At the r2SCAN + SOC level, C₈H₁₀BrNO (P-1) shows a r2SCAN gap with the coupling of 2.75 eV.